Relaxed structures from a DFT study of Be on Ga's site next to P on N's site in GaN (P63mc)

They can include metastable forms and reference structures, such as a clean host or a free molecule. Learned potentials proposed many of the starting structures, and made any amorphous part.

A periodic cell (BeGa149N149P, charge +1), relaxed in HSE06:
300
Lattice="15.9242 0 0 -7.9621 13.7908 0 0 0 15.534" pbc="T T T"
Ga 3.042 1.82 0.012
Ga 6.339 1.835 0.012
Ga 9.554 1.835 0
Ga 12.761 1.83 0.002
Ga 8.012 4.598 0.005
Ga 9.574 7.343 0
Ga 0.041 7.367 0.011
Ga 3.187 7.408 0.022
Ga 6.403 7.386 0.008
Ga -4.761 10.085 0
Ga 1.59 10.136 0.001
Ga 4.775 10.117 0.003
Ga 7.966 10.084 0.001
Ga -6.358 12.756 0.008
Ga 6.355 12.818 -0.001
Ga -0.009 12.885 0
Ga 0.009 1.574 0.081
Ga -1.584 4.702 0.061
Ga 5.008 4.761 0.107
Be 1.839 4.991 0.275
N 3.163 1.854 1.949
N 11.168 4.589 1.945
N 1.639 4.68 1.917
N -3.172 7.352 1.95
N -1.595 10.127 1.949
N -3.195 12.884 1.947
N 0.005 1.793 2.004
N 6.362 1.844 1.956
N 9.554 1.84 1.951
N 12.75 1.835 1.952
N -1.569 4.605 1.971
N 4.787 4.608 1.965
N 7.968 4.593 1.951
N 9.564 7.343 1.952
N 0.005 7.379 1.964
N 3.2 7.384 1.971
N 6.377 7.351 1.955
N -4.771 10.1 1.952
N 1.595 10.129 1.953
N 4.785 10.117 1.954
N 7.967 10.097 1.953
N -6.365 12.842 1.96
N -0.004 12.881 1.952
N 3.187 12.876 1.95
N 6.373 12.86 1.952
Ga 0.06 3.687 2.534
Ga 1.601 0.884 2.619
Ga 4.764 0.928 2.585
Ga 7.961 0.922 2.593
Ga 11.148 0.921 2.587
Ga 14.322 0.9 2.617
Ga 3.161 3.695 2.578
Ga 6.392 3.664 2.614
Ga 9.57 3.675 2.591
Ga 12.756 3.669 2.594
Ga 7.972 6.434 2.598
Ga 11.161 6.431 2.588
Ga -1.576 6.457 2.605
Ga 1.598 6.476 2.619
Ga 4.776 6.472 2.621
Ga -3.176 9.193 2.591
Ga 0 9.218 2.59
Ga 3.187 9.221 2.601
Ga 6.372 9.196 2.599
Ga 9.562 9.184 2.592
Ga -4.769 11.936 2.595
Ga 7.961 11.935 2.595
Ga -1.598 11.964 2.587
Ga 1.59 11.965 2.591
Ga 4.775 11.953 2.593
N 4.776 0.923 4.535
N 7.959 0.926 4.543
N 11.144 0.922 4.538
N 0.019 3.678 4.505
N 3.191 3.683 4.529
N 6.372 3.68 4.55
N 9.558 3.68 4.54
N 12.747 3.677 4.538
N -1.587 6.441 4.546
N 7.964 6.433 4.546
N 11.152 6.433 4.538
N -3.18 9.192 4.541
N 0 9.209 4.541
N 3.185 9.206 4.549
N 6.369 9.19 4.547
N 9.557 9.188 4.543
N -4.772 11.945 4.543
N 7.961 11.943 4.543
N -1.596 11.96 4.539
N 1.59 11.961 4.542
N 4.775 11.952 4.542
N 1.602 0.906 4.555
N 14.327 0.912 4.556
N 4.781 6.44 4.553
N 1.597 6.454 4.561
Ga 0.003 1.84 5.159
Ga 3.189 1.842 5.172
Ga 6.366 1.838 5.186
Ga 9.554 1.84 5.18
Ga 12.735 1.837 5.176
Ga -1.577 4.595 5.158
Ga 1.596 4.605 5.167
Ga 4.778 4.6 5.182
Ga 7.968 4.597 5.189
Ga 11.152 4.597 5.176
Ga -3.183 7.356 5.179
Ga -0.001 7.373 5.178
Ga 3.19 7.371 5.188
Ga 6.376 7.355 5.192
Ga 9.56 7.351 5.181
Ga -4.774 10.107 5.18
Ga -1.594 10.122 5.179
Ga 1.591 10.124 5.183
Ga 4.779 10.117 5.186
Ga 7.965 10.105 5.182
Ga -6.368 12.856 5.181
Ga -3.187 12.874 5.179
Ga -0.003 12.876 5.18
Ga 3.183 12.874 5.179
Ga 6.369 12.861 5.181
N -0.002 1.833 7.113
N 3.186 1.838 7.119
N 6.363 1.842 7.138
N 9.55 1.84 7.132
N 12.731 1.837 7.122
N -1.593 4.598 7.113
N 1.593 4.602 7.121
N 4.779 4.6 7.13
N 7.958 4.594 7.14
N 11.142 4.596 7.126
N 6.368 7.35 7.142
N 9.554 7.349 7.132
N -3.188 7.355 7.128
N -0.005 7.369 7.121
N 3.194 7.363 7.132
N -4.778 10.108 7.131
N -1.595 10.119 7.132
N 1.591 10.118 7.135
N 4.777 10.112 7.136
N 7.961 10.104 7.132
N -6.371 12.858 7.127
N -3.188 12.875 7.131
N -0.005 12.875 7.133
N 3.182 12.872 7.131
N 6.367 12.86 7.127
Ga 1.596 0.91 7.74
Ga 14.323 0.91 7.739
Ga -0.004 3.673 7.736
Ga 3.188 3.674 7.746
Ga 12.735 3.675 7.746
Ga -1.591 6.442 7.749
Ga 1.591 6.454 7.736
Ga 4.771 0.919 7.771
Ga 7.957 0.922 7.77
Ga 11.141 0.919 7.766
Ga 6.363 3.679 7.779
Ga 9.553 3.676 7.77
Ga 4.774 6.433 7.779
Ga 7.963 6.433 7.773
Ga 11.148 6.433 7.766
Ga -3.184 9.194 7.766
Ga -0.003 9.202 7.771
Ga 3.183 9.199 7.773
Ga 6.367 9.191 7.771
Ga 9.555 9.188 7.766
Ga -4.776 11.946 7.765
Ga 7.959 11.943 7.763
Ga -1.597 11.956 7.769
Ga 1.588 11.956 7.768
Ga 4.772 11.95 7.767
N 1.599 0.899 9.689
N 4.764 0.922 9.727
N 7.951 0.924 9.724
N 11.138 0.919 9.719
N 14.31 0.901 9.686
N -0.009 3.668 9.69
N 3.186 3.668 9.695
N 6.352 3.682 9.741
N 9.547 3.677 9.725
N 12.727 3.67 9.698
N -1.589 6.447 9.702
N 4.766 6.425 9.74
N 7.959 6.431 9.727
N 11.148 6.431 9.72
N 1.589 6.467 9.677
N -3.184 9.192 9.719
N -0.004 9.2 9.724
N 3.18 9.196 9.725
N 6.364 9.185 9.723
N 9.554 9.185 9.719
N -4.776 11.943 9.717
N 4.768 11.946 9.719
N 7.956 11.939 9.714
N -1.6 11.957 9.724
N 1.585 11.957 9.721
Ga 1.598 4.627 10.247
Ga -0.008 1.799 10.275
Ga 3.165 1.838 10.349
Ga 12.736 1.833 10.341
Ga -1.613 4.606 10.292
Ga -3.183 7.355 10.348
Ga -6.373 12.854 10.341
Ga 6.363 12.859 10.345
Ga 6.357 1.837 10.36
Ga 9.547 1.837 10.355
Ga 4.75 4.587 10.376
Ga 7.955 4.594 10.359
Ga 11.144 4.592 10.351
Ga 6.364 7.348 10.357
Ga 9.555 7.349 10.355
Ga 0.004 7.36 10.355
Ga 3.172 7.36 10.361
Ga -4.778 10.106 10.351
Ga -1.596 10.118 10.357
Ga 1.588 10.119 10.357
Ga 4.773 10.11 10.354
Ga 7.96 10.102 10.351
Ga -3.194 12.873 10.358
Ga -0.007 12.875 10.356
Ga 3.179 12.871 10.354
N -0.014 1.78 12.211
N -1.613 4.609 12.247
N 1.586 4.663 12.159
N 6.347 1.841 12.319
N 9.546 1.837 12.311
N 12.741 1.835 12.302
N 3.138 1.85 12.32
N 7.945 4.588 12.319
N 11.152 4.587 12.312
N 6.361 7.339 12.315
N 9.556 7.341 12.31
N -3.178 7.35 12.304
N 0.011 7.36 12.318
N 3.172 7.358 12.322
N -4.777 10.1 12.304
N -1.595 10.122 12.312
N 1.589 10.122 12.311
N 4.774 10.107 12.307
N 7.96 10.091 12.305
N -6.377 12.84 12.292
N -3.2 12.886 12.316
N -0.009 12.879 12.31
N 3.181 12.874 12.308
N 6.365 12.853 12.3
N 4.71 4.574 12.372
Ga 0.006 3.666 12.641
Ga 1.56 0.878 12.928
Ga 4.741 0.938 12.945
Ga 7.948 0.924 12.945
Ga 11.145 0.921 12.94
Ga 14.331 0.902 12.92
Ga 3.044 3.695 12.923
Ga 6.342 3.675 12.934
Ga 9.554 3.673 12.935
Ga 12.757 3.673 12.926
Ga -1.58 6.437 12.926
Ga 4.759 6.438 12.935
Ga 7.961 6.43 12.942
Ga 11.156 6.43 12.938
Ga -3.181 9.19 12.938
Ga -0.001 9.202 12.947
Ga 3.177 9.201 12.943
Ga 6.363 9.186 12.936
Ga 9.557 9.182 12.941
Ga -4.781 11.936 12.937
Ga 4.769 11.946 12.937
Ga 7.955 11.928 12.935
Ga -1.603 11.964 12.944
Ga 1.585 11.961 12.943
Ga 1.59 6.426 12.987
P 0.552 3.599 14.822
N 1.591 0.746 14.884
N 7.94 0.94 14.901
N 11.154 0.934 14.896
N 14.315 0.862 14.884
N 4.706 0.989 14.906
N 2.405 3.646 14.876
N 6.359 3.683 14.901
N 9.584 3.675 14.894
N 12.836 3.681 14.894
N 7.968 6.429 14.901
N 11.17 6.426 14.895
N -1.566 6.468 14.886
N 4.777 6.463 14.901
N -3.169 9.189 14.891
N 0.005 9.209 14.901
N 3.186 9.219 14.897
N 6.364 9.191 14.892
N 9.563 9.174 14.897
N -4.756 11.908 14.89
N 4.761 11.942 14.891
N 7.949 11.905 14.893
N -1.608 11.98 14.899
N 1.584 11.973 14.897
N 1.641 6.43 14.963
Ga 11.187 4.592 15.53
Ga -3.172 7.368 15.532
Ga -1.591 10.129 15.531
Ga -3.209 12.893 15.529
Ga 3.182 12.879 15.532

A periodic cell (BeGa149N149P, net moment 1 μB), relaxed in HSE06:
300
Lattice="15.9242 0 0 -7.9621 13.7908 0 0 0 15.534" pbc="T T T"
Ga 3.185 1.839 0
Ga 6.367 1.838 0
Ga 9.542 1.803 0.004
Ga 12.765 1.792 0.005
Ga -1.618 4.644 0.005
Ga 1.587 4.597 0
Ga 4.775 4.595 0
Ga 7.97 4.601 0.008
Ga 0.003 7.363 0.002
Ga 3.174 7.356 0.001
Ga 6.333 7.362 0.003
Ga -4.749 10.067 0.004
Ga -1.584 10.111 0.002
Ga 1.596 10.115 0.001
Ga 4.77 10.115 0.001
Ga 7.935 10.158 0.005
Ga -3.187 12.866 0
Ga -0.004 12.861 0.001
Ga 3.183 12.863 0.001
Ga 6.37 12.871 0.002
Ga 11.18 4.389 0.092
Ga 9.391 7.487 0.092
Be -2.819 7.566 0.157
N -3.143 7.379 1.851
N 0.001 1.839 1.952
N 3.186 1.839 1.954
N 6.37 1.838 1.953
N 9.552 1.831 1.957
N 12.744 1.825 1.959
N -1.595 4.594 1.958
N 1.595 4.597 1.952
N 4.777 4.597 1.953
N 7.965 4.598 1.96
N 11.151 4.552 2.016
N 0.009 7.357 1.954
N 3.183 7.356 1.953
N 6.362 7.356 1.956
N 9.518 7.381 2.015
N -4.78 10.112 1.958
N -1.585 10.119 1.954
N 1.595 10.114 1.954
N 4.774 10.114 1.955
N 7.953 10.124 1.959
N -6.369 12.872 1.952
N -3.183 12.873 1.952
N 0 12.869 1.953
N 3.184 12.868 1.955
N 6.368 12.87 1.956
Ga 11.176 6.452 2.518
Ga 1.594 0.92 2.588
Ga 4.777 0.919 2.589
Ga 7.958 0.914 2.592
Ga 11.148 0.914 2.593
Ga 14.338 0.914 2.595
Ga 0.001 3.679 2.584
Ga 3.184 3.677 2.59
Ga 6.367 3.676 2.589
Ga 9.542 3.664 2.617
Ga 12.76 3.658 2.617
Ga -1.598 6.441 2.568
Ga 1.593 6.434 2.59
Ga 4.771 6.435 2.592
Ga 7.944 6.431 2.617
Ga -3.183 9.186 2.568
Ga 0.003 9.195 2.588
Ga 3.184 9.194 2.591
Ga 6.366 9.197 2.593
Ga 9.548 9.221 2.617
Ga -4.775 11.952 2.584
Ga -1.593 11.953 2.59
Ga 1.592 11.951 2.591
Ga 4.777 11.951 2.592
Ga 7.961 11.96 2.595
N 1.593 0.92 4.542
N 4.777 0.92 4.543
N 7.96 0.917 4.544
N 11.147 0.917 4.545
N 14.335 0.918 4.546
N 0.005 3.676 4.538
N 3.185 3.677 4.543
N 6.366 3.675 4.542
N -1.592 6.436 4.528
N 1.594 6.434 4.542
N 4.775 6.435 4.544
N 11.155 6.44 4.499
N -3.184 9.194 4.528
N 0.003 9.195 4.539
N 3.185 9.193 4.544
N 6.368 9.195 4.545
N -4.776 11.956 4.538
N -1.593 11.954 4.542
N 1.592 11.952 4.544
N 4.778 11.952 4.545
N 7.963 11.955 4.546
N 9.547 3.672 4.56
N 12.748 3.669 4.558
N 7.954 6.432 4.56
N 9.552 9.205 4.558
Ga 0.003 1.84 5.18
Ga 3.185 1.839 5.179
Ga 6.368 1.837 5.18
Ga 9.554 1.831 5.183
Ga 12.741 1.831 5.184
Ga -1.584 4.599 5.17
Ga 1.593 4.596 5.179
Ga 4.776 4.596 5.18
Ga 7.955 4.592 5.185
Ga 11.15 4.604 5.158
Ga -3.184 7.355 5.16
Ga 0.001 7.356 5.167
Ga 3.183 7.355 5.18
Ga 6.363 7.358 5.183
Ga 9.562 7.354 5.158
Ga -4.771 10.119 5.17
Ga -1.591 10.113 5.167
Ga 1.592 10.113 5.18
Ga 4.775 10.113 5.18
Ga 7.957 10.118 5.184
Ga -6.367 12.873 5.18
Ga -3.185 12.872 5.179
Ga -0.001 12.869 5.18
Ga 3.184 12.869 5.18
Ga 6.37 12.871 5.182
N 0.002 1.839 7.133
N 3.185 1.839 7.133
N 6.369 1.838 7.133
N 9.554 1.832 7.132
N 12.74 1.833 7.133
N -1.585 4.595 7.119
N 1.593 4.597 7.133
N 4.777 4.596 7.133
N 7.957 4.593 7.131
N 11.148 4.597 7.117
N -3.182 7.356 7.117
N 0.005 7.358 7.12
N 3.184 7.355 7.133
N 6.364 7.358 7.132
N 9.555 7.356 7.117
N -4.775 10.12 7.119
N -1.587 10.116 7.12
N 1.593 10.113 7.132
N 4.776 10.114 7.133
N 7.958 10.117 7.133
N -6.368 12.872 7.133
N -3.184 12.871 7.133
N 0 12.87 7.133
N 3.185 12.87 7.133
N 6.37 12.871 7.134
Ga 9.552 3.674 7.75
Ga 12.747 3.676 7.748
Ga -1.583 6.433 7.744
Ga 7.958 6.435 7.75
Ga 11.148 6.436 7.747
Ga -3.182 9.202 7.744
Ga 9.558 9.2 7.748
Ga 1.593 0.92 7.77
Ga 4.777 0.918 7.769
Ga 7.961 0.917 7.769
Ga 11.148 0.917 7.769
Ga 14.335 0.919 7.769
Ga 0.001 3.678 7.77
Ga 3.184 3.677 7.769
Ga 6.367 3.676 7.771
Ga 1.591 6.436 7.767
Ga 4.775 6.435 7.769
Ga -0.001 9.193 7.765
Ga 3.184 9.194 7.768
Ga 6.368 9.195 7.769
Ga -4.776 11.952 7.77
Ga -1.592 11.95 7.767
Ga 1.592 11.951 7.768
Ga 4.777 11.952 7.768
Ga 7.963 11.954 7.769
N 1.593 0.919 9.723
N 4.777 0.919 9.722
N 7.96 0.917 9.722
N 11.148 0.919 9.721
N 14.335 0.918 9.721
N -0.002 3.679 9.725
N 3.184 3.677 9.722
N 6.369 3.677 9.724
N 9.546 3.67 9.7
N 12.754 3.672 9.7
N -1.575 6.429 9.689
N 1.592 6.436 9.721
N 4.775 6.435 9.722
N 7.951 6.431 9.7
N 11.149 6.436 9.704
N -3.182 9.212 9.689
N -0.002 9.192 9.72
N 3.185 9.194 9.721
N 6.37 9.194 9.721
N 9.557 9.208 9.7
N -4.776 11.949 9.725
N -1.592 11.951 9.721
N 1.593 11.951 9.721
N 4.777 11.952 9.721
N 7.963 11.955 9.721
Ga 7.963 4.597 10.35
Ga 11.15 4.574 10.3
Ga -3.154 7.372 10.282
Ga 9.536 7.369 10.299
Ga 0.001 1.841 10.36
Ga 3.185 1.839 10.358
Ga 6.369 1.838 10.358
Ga 9.554 1.836 10.353
Ga 12.743 1.837 10.352
Ga -1.593 4.606 10.361
Ga 1.592 4.597 10.358
Ga 4.776 4.596 10.358
Ga -0.002 7.353 10.361
Ga 3.183 7.355 10.356
Ga 6.367 7.355 10.353
Ga -4.769 10.108 10.361
Ga -1.595 10.112 10.361
Ga 1.591 10.112 10.355
Ga 4.777 10.113 10.356
Ga 7.963 10.116 10.352
Ga -6.367 12.871 10.36
Ga -3.184 12.87 10.358
Ga -0.001 12.869 10.356
Ga 3.185 12.87 10.356
Ga 6.37 12.871 10.355
N 11.15 4.565 12.244
N -3.14 7.381 12.205
N 9.528 7.373 12.244
N 0.001 1.844 12.313
N 3.186 1.839 12.31
N 6.37 1.84 12.312
N 9.554 1.836 12.308
N 12.741 1.835 12.304
N -1.6 4.616 12.323
N 1.591 4.597 12.311
N 4.778 4.596 12.312
N 7.968 4.6 12.31
N -0.006 7.353 12.316
N 3.182 7.355 12.309
N 6.368 7.356 12.308
N -4.764 10.096 12.323
N -1.597 10.108 12.316
N 1.593 10.113 12.307
N 4.776 10.113 12.309
N 7.961 10.116 12.304
N -6.364 12.869 12.313
N -3.185 12.869 12.311
N -0.001 12.868 12.309
N 3.185 12.87 12.309
N 6.369 12.871 12.306
Ga 11.173 6.45 12.677
Ga 1.594 0.92 12.947
Ga 4.777 0.917 12.946
Ga 7.961 0.916 12.942
Ga 11.149 0.918 12.943
Ga 14.335 0.918 12.942
Ga 3.183 3.677 12.946
Ga 6.373 3.679 12.946
Ga 9.563 3.678 12.936
Ga 12.739 3.674 12.943
Ga 1.587 6.436 12.943
Ga 4.774 6.436 12.942
Ga 7.967 6.442 12.936
Ga 0.001 9.194 12.945
Ga 3.184 9.194 12.944
Ga 6.37 9.196 12.943
Ga 9.552 9.195 12.943
Ga -1.594 11.946 12.943
Ga 1.592 11.951 12.944
Ga 4.778 11.952 12.944
Ga 7.963 11.955 12.942
Ga -0.008 3.687 12.952
Ga -1.616 6.462 12.983
Ga -3.173 9.159 12.983
Ga -4.772 11.94 12.952
N 1.595 0.92 14.9
N 4.777 0.917 14.899
N 7.952 0.905 14.896
N 11.149 0.909 14.9
N 14.349 0.903 14.893
N 9.546 3.643 14.899
N 12.778 3.607 14.897
N -0.016 3.698 14.904
N 3.183 3.678 14.899
N 6.375 3.681 14.901
N 1.586 6.435 14.897
N 4.76 6.433 14.896
N 7.929 6.445 14.898
N -1.657 6.515 14.948
P 11.277 6.51 14.918
N -3.148 9.098 14.948
N 0.011 9.2 14.898
N 3.184 9.193 14.897
N 6.362 9.2 14.9
N 9.513 9.262 14.897
N -4.768 11.928 14.904
N -1.596 11.946 14.897
N 1.591 11.951 14.897
N 4.777 11.952 14.899
N 7.957 11.975 14.893
Ga 0 1.849 15.532
Ga -6.361 12.865 15.532

A periodic cell (BeGa149N149P, charge -1), relaxed in HSE06:
300
Lattice="15.9242 0 0 -7.9621 13.7908 0 0 0 15.534" pbc="T T T"
Ga 3.183 1.837 0
Ga 9.538 1.802 0.002
Ga 12.76 1.806 0.002
Ga 7.966 4.599 -0.001
Ga 0.003 7.364 0.002
Ga 3.175 7.357 0.002
Ga 6.33 7.358 0.002
Ga -1.583 10.11 0.002
Ga 1.599 10.117 0.002
Ga 4.774 10.116 0.001
Ga 7.945 10.147 0.002
Ga -0.003 12.861 0.002
Ga 3.186 12.866 0.001
Ga 6.373 12.872 0.002
Ga 11.147 4.431 0.058
Ga 9.411 7.437 0.058
Be -2.922 7.506 0.112
N -3.126 7.389 1.892
N 0.002 1.84 1.953
N 3.186 1.839 1.955
N 6.369 1.837 1.953
N 9.551 1.829 1.958
N 12.745 1.827 1.958
N -1.593 4.6 1.958
N 1.595 4.598 1.954
N 4.776 4.597 1.953
N 7.961 4.596 1.956
N 11.147 4.552 2.006
N 0.023 7.363 1.961
N 3.188 7.358 1.956
N 6.36 7.356 1.958
N 9.516 7.376 2.006
N -4.774 10.11 1.958
N -1.574 10.128 1.961
N 1.603 10.119 1.957
N 4.778 10.115 1.956
N 7.955 10.123 1.958
N -6.368 12.872 1.953
N -3.182 12.873 1.953
N 0.004 12.872 1.956
N 3.188 12.87 1.956
N 6.371 12.871 1.956
Ga 11.191 6.46 2.495
Ga 1.593 0.919 2.586
Ga 4.776 0.917 2.588
Ga 7.96 0.915 2.592
Ga 11.149 0.918 2.59
Ga 14.337 0.918 2.592
Ga -0.003 3.684 2.58
Ga 3.183 3.677 2.588
Ga 6.368 3.676 2.585
Ga 9.546 3.668 2.608
Ga 12.754 3.668 2.603
Ga 1.596 6.437 2.59
Ga 4.773 6.435 2.592
Ga 7.951 6.432 2.608
Ga -1.595 6.455 2.566
Ga -3.168 9.181 2.566
Ga 0.007 9.197 2.587
Ga 3.187 9.195 2.591
Ga 6.37 9.195 2.59
Ga 9.554 9.211 2.603
Ga -4.773 11.945 2.58
Ga -1.589 11.953 2.59
Ga 1.595 11.953 2.591
Ga 4.779 11.953 2.591
Ga 7.964 11.957 2.592
N 1.593 0.919 4.542
N 4.777 0.92 4.543
N 7.96 0.918 4.545
N 11.148 0.918 4.544
N 14.336 0.918 4.545
N 0.006 3.675 4.538
N 3.185 3.676 4.543
N 6.365 3.674 4.54
N -1.583 6.436 4.535
N 1.598 6.434 4.545
N 4.776 6.434 4.545
N 11.156 6.44 4.496
N -3.18 9.201 4.535
N 0.007 9.197 4.543
N 3.187 9.194 4.546
N 6.369 9.195 4.544
N -4.776 11.957 4.538
N -1.591 11.957 4.545
N 1.594 11.953 4.546
N 4.779 11.953 4.545
N 7.963 11.955 4.545
N 9.547 3.672 4.556
N 12.749 3.671 4.552
N 7.954 6.431 4.556
N 9.554 9.205 4.552
Ga 11.151 4.608 5.149
Ga -3.182 7.356 5.15
Ga 9.566 7.352 5.149
Ga 0.003 1.841 5.178
Ga 3.185 1.838 5.178
Ga 6.368 1.837 5.178
Ga 9.555 1.834 5.18
Ga 12.742 1.836 5.179
Ga -1.585 4.601 5.167
Ga 1.593 4.597 5.178
Ga 4.776 4.595 5.178
Ga 7.956 4.593 5.179
Ga 0.002 7.356 5.169
Ga 3.185 7.355 5.181
Ga 6.366 7.357 5.18
Ga -4.769 10.117 5.167
Ga -1.59 10.114 5.169
Ga 1.594 10.113 5.18
Ga 4.778 10.114 5.18
Ga 7.961 10.116 5.179
Ga -6.366 12.872 5.178
Ga -3.185 12.871 5.178
Ga 0 12.871 5.181
Ga 3.186 12.871 5.18
Ga 6.372 12.872 5.181
N 0.002 1.839 7.133
N 3.185 1.838 7.133
N 6.368 1.837 7.133
N 9.554 1.831 7.13
N 12.741 1.833 7.13
N -1.586 4.595 7.118
N 1.593 4.596 7.133
N 4.776 4.596 7.133
N 7.955 4.592 7.127
N 11.148 4.595 7.112
N -3.182 7.356 7.112
N 0.007 7.358 7.122
N 3.185 7.355 7.134
N 6.363 7.358 7.13
N 9.554 7.355 7.112
N -4.775 10.12 7.119
N -1.586 10.116 7.123
N 1.594 10.114 7.134
N 4.777 10.114 7.133
N 7.958 10.116 7.13
N -6.368 12.872 7.133
N -3.185 12.871 7.133
N 0 12.87 7.134
N 3.186 12.87 7.133
N 6.371 12.871 7.134
Ga 9.553 3.675 7.747
Ga 12.745 3.678 7.747
Ga -1.586 6.434 7.744
Ga 7.96 6.434 7.747
Ga 11.149 6.436 7.742
Ga -3.183 9.199 7.744
Ga 9.558 9.198 7.747
Ga 1.592 0.919 7.77
Ga 4.776 0.917 7.77
Ga 7.961 0.917 7.769
Ga 11.148 0.918 7.767
Ga 14.334 0.92 7.769
Ga -0.001 3.679 7.771
Ga 3.183 3.677 7.77
Ga 6.367 3.675 7.77
Ga 1.59 6.437 7.769
Ga 4.775 6.435 7.769
Ga -0.001 9.193 7.767
Ga 3.185 9.194 7.769
Ga 6.37 9.195 7.767
Ga -4.776 11.949 7.771
Ga -1.592 11.949 7.769
Ga 1.593 11.951 7.769
Ga 4.778 11.952 7.769
Ga 7.964 11.953 7.769
N 1.592 0.918 9.724
N 4.775 0.917 9.723
N 7.959 0.916 9.721
N 11.147 0.918 9.719
N 14.334 0.918 9.72
N -0.003 3.679 9.725
N 3.182 3.676 9.723
N 6.366 3.675 9.722
N 9.543 3.668 9.695
N 12.752 3.672 9.696
N -1.579 6.43 9.688
N 1.591 6.436 9.722
N 4.773 6.434 9.721
N 7.948 6.429 9.695
N 11.146 6.435 9.695
N -3.183 9.208 9.688
N -0.002 9.192 9.72
N 3.185 9.194 9.721
N 6.369 9.194 9.719
N 9.556 9.207 9.697
N -4.777 11.948 9.725
N -1.593 11.949 9.722
N 1.593 11.951 9.721
N 4.778 11.952 9.721
N 7.963 11.954 9.72
Ga 7.963 4.597 10.349
Ga 11.147 4.576 10.302
Ga -3.163 7.367 10.299
Ga 9.537 7.364 10.302
Ga 0 1.842 10.361
Ga 3.184 1.838 10.36
Ga 6.368 1.836 10.359
Ga 9.552 1.837 10.353
Ga 12.741 1.84 10.353
Ga -1.597 4.608 10.364
Ga 1.589 4.598 10.361
Ga 4.775 4.596 10.359
Ga -0.006 7.352 10.365
Ga 3.181 7.355 10.358
Ga 6.367 7.353 10.353
Ga -4.77 10.103 10.364
Ga -1.597 10.108 10.365
Ga 1.59 10.111 10.357
Ga 4.777 10.112 10.357
Ga 7.965 10.113 10.353
Ga -6.367 12.869 10.361
Ga -3.185 12.867 10.361
Ga -0.002 12.867 10.358
Ga 3.185 12.871 10.357
Ga 6.371 12.871 10.357
N 11.142 4.556 12.234
N -3.154 7.373 12.213
N 9.517 7.37 12.233
N 0 1.844 12.314
N 3.184 1.838 12.311
N 6.367 1.837 12.311
N 9.551 1.831 12.304
N 12.74 1.835 12.303
N -1.603 4.615 12.321
N 1.588 4.597 12.312
N 4.775 4.595 12.311
N 7.963 4.597 12.306
N -0.007 7.354 12.314
N 3.18 7.355 12.308
N 6.362 7.355 12.304
N -4.766 10.094 12.321
N -1.596 10.106 12.314
N 1.594 10.114 12.308
N 4.777 10.114 12.309
N 7.96 10.115 12.303
N -6.365 12.867 12.314
N -3.186 12.866 12.312
N -0.002 12.866 12.308
N 3.185 12.87 12.309
N 6.37 12.871 12.307
Ga 11.149 6.436 12.736
Ga 1.591 0.918 12.949
Ga 4.775 0.914 12.948
Ga 7.96 0.913 12.944
Ga 11.148 0.919 12.944
Ga 14.332 0.92 12.944
Ga 3.179 3.677 12.948
Ga 6.371 3.677 12.947
Ga 9.56 3.676 12.94
Ga 12.731 3.68 12.946
Ga 1.582 6.439 12.949
Ga 4.771 6.436 12.944
Ga 7.964 6.441 12.94
Ga 3.184 9.193 12.946
Ga 6.37 9.194 12.944
Ga 9.553 9.184 12.945
Ga -1.594 11.941 12.949
Ga 1.592 11.95 12.946
Ga 4.778 11.952 12.945
Ga 7.963 11.951 12.944
Ga -0.014 3.69 12.955
Ga -1.624 6.465 13.001
Ga -3.175 9.151 13.001
Ga -0.001 9.193 12.951
Ga -4.773 11.933 12.955
N 1.592 0.918 14.901
N 4.773 0.914 14.9
N 7.948 0.901 14.896
N 11.148 0.909 14.899
N 14.346 0.904 14.895
N 9.525 3.619 14.894
N 12.768 3.613 14.896
N -0.018 3.695 14.906
N 3.179 3.675 14.9
N 6.366 3.675 14.9
N 1.598 6.437 14.899
N 4.755 6.432 14.896
N 7.897 6.438 14.894
N -1.606 6.516 14.948
P 11.313 6.531 14.941
N -3.122 9.141 14.948
N 0.024 9.207 14.9
N 3.189 9.195 14.899
N 6.362 9.2 14.899
N 9.514 9.25 14.896
N -4.77 11.927 14.906
N -1.587 11.955 14.899
N 1.596 11.954 14.899
N 4.779 11.953 14.899
N 7.957 11.971 14.895
Ga 6.366 1.834 15.532
Ga -0.003 1.852 15.531
Ga 1.582 4.602 15.532
Ga 4.772 4.595 15.532
Ga -1.627 4.663 15.532
Ga -4.737 10.05 15.532
Ga -6.359 12.861 15.531
Ga -3.185 12.859 15.532
